Simulation summary

| compound | space group | functional | modulus of rigidity (G) [GPa] | Young's modulus [GPa] |
|---|---|---|---|---|
| SrZr$_{3}$O | Cmcm, no. 63 | DFT (r2SCAN) | 33 | 85 |
| Bi$_{8}$Zn$_{16}$V$_{7}$SbO$_{48}$ | P1, no. 1 | DFT (r2SCAN) | 33 | 87 |
| ordered Mg$_{0.5}$Hg$_{0.5}$Te | I$\bar{4}$2d, no. 122 | r²SCAN+rVV10 | 13 | 35 |
| LaPd$_{4}$In$_{2}$ | I4/mmm, no. 139 | DFT (r2SCAN) | 33 | 89 |
| Ca$_{2}$Si$_{5}$N$_{8}$ | Cc, no. 9 | DFT (r2SCAN) | 97 | 246 |
| rocksalt thorium monophosphide | - | DFT (r2SCAN) | 58 | 150 |
| Lu$_{3}$Ge$_{4}$ | Cmcm, no. 63 | DFT (r2SCAN) | 58 | 141 |
| Ta$_{2}$Se | P4/nmm, no. 129 | r²SCAN+D4 | 44 | 111 |
| Ni$_{2}$SnTe$_{2}$ | P6$_{3}$/mmc, no. 194 | r²SCAN+rVV10 | 26 | 69 |
| Sr3PbV12O32 | C2/m | r²SCAN+U | 36 | 90 |
| P4O8 | C2/c | r²SCAN+rVV10 | 11 | 27 |
| BaNb7O9 | P4/mmm | DFT (PBEsol) | 131 | 327 |
| CsDyS2 | P63/mmc | r²SCAN+rVV10 | 29 | 72 |
| Sc$_{4}$TaRu$_{5}$ | P4/mmm, no. 123 | r²SCAN+rVV10 | 80 | 208 |
| Al$_{4}$SiC$_{4}$ | P6$_{3}$mc, no. 186 | DFT (r2SCAN) | 136 | 325 |
| Ba2BN2Br | R-3m | r²SCAN+rVV10 | 10 | 27 |